formula; symmetry; system; method; remark; result
SiMe3(NMe2) adsorbed on Ge(100)-(2×1), with one SH and one H on each dimer, and every SH on the same side of the row; -; coverage 0.78 per nm², reacted: SiC5H16N (with H from the surface, unbound); ωB97M-V//r2SCAN+rVV10; "not checked against measurements; other products may be lower"; ΔE_ads, reactive, from the gas phase (exothermic < 0) -0.72 eV
α-Al2O3; #167; pair made of an O-site vacancy and O-site F, spin state with total moment 0 μB for defect charge -1 and 1 μB for defect charge -2; DD-r2SCAN; "a lower electronic state was found; the same atoms are lower as another defect; such values missed their lab check"; "vertical excitation energy from the defect level to the CBM, initial charge state -2 2.66 eV; vertical photoluminescence energy for hole capture at charge -2 7.49 eV"
H-covered Si(111); -; neutral S atom on Si's site, cell cross-section 1.15 nm² parallel to the surface; HSE06-D3(BJ)//r2SCAN+rVV10; "r2SCAN+rVV10 missed its lab check; the dopant has lost some of that site's bonds"; "energy change on moving the substituent from the eighth atomic layer to the outermost layer (negative if favourable) -0.38 eV; 8th-to-4th-layer segregation energy (negative if favourable) -0.04 eV"
reaction Rh(acac)(cod)* → Rh(cyclo[CH2CH2CHCHCH2CHCHCH])(acac)* + H* on Rh(100); -; acac: acetylacetonate, cod: 1,5-cyclooctadiene; r2SCAN+rVV10//rev-vdW-DF2; the same calculation in rev-vdW-DF2 missed its lab check; "activation barrier relative to the adsorbed reactant 0.47 eV; transition-state energy relative to the gas-phase reactant -3.53 eV"